{"compound": "orthorhombic Sb2S2BrI", "space_group": "Pmn2_1", "method": "PBE0@PBE", "calculated minimum direct band gap [eV]": 3.149}